Simulation summary

crystal, space group, method, result
Mg3Rh2Sn2, R-3m, r2SCAN meta-GGA, shortest Rh–Sn bond length 2.64 Å; shortest Mg–Rh bond length 2.73 Å; minimum Mg–Mg interatomic distance 2.93 Å
Ga4SnSe7, Pc, r²SCAN+rVV10, shortest Ga–Se bond length 2.35 Å; shortest Sn–Se bond length 2.78 Å
cubic TiFe4Sn, "F-43m, no. 216", r2SCAN meta-GGA, minimum Fe–Fe interatomic distance 2.45 Å; shortest Fe–Sn bond length 2.87 Å; shortest Ti–Fe bond length 2.87 Å
orthorhombic LaRuGa2, "Pnma, no. 62", r2SCAN meta-GGA, shortest Ru–Ga bond length 2.56 Å; shortest La–Ru bond length 2.82 Å
orthorhombic PuRhPdAu, "Pmmm, no. 47", r2SCAN meta-GGA, shortest Pd–Au bond length 2.84 Å; shortest Pu–Rh bond length 2.84 Å
monoclinic La3RuBi, "Pm, no. 6", r²SCAN+rVV10, shortest La–Ru bond length 2.43 Å; shortest La–Bi bond length 3.35 Å
Mg2RhAu5, Pbam, r2SCAN meta-GGA, shortest Mg–Au bond length 2.78 Å; shortest Mg–Rh bond length 2.78 Å; minimum Au–Au interatomic distance 2.84 Å
HfTaFe4, F-43m, r2SCAN meta-GGA, minimum Fe–Fe interatomic distance 2.45 Å; shortest Hf–Fe bond length 2.88 Å; shortest Ta–Fe bond length 2.88 Å